At the DFT-r2SCAN level, a Hf$_3$Mg/a-ZrO$_2$ stack (remark: a learned potential made the glass; this method failed a lab check: effective work function on HfO₂) shows a gate electrode EWF of 3.626 eV.
According to DFT-r2SCAN, a crystalline Zr$_3$MoC$_4$/a-HfSiO$_4$ stack (remark: a learned potential made the glass; this method failed its lab check) has a gate electrode EWF of 4.199 eV.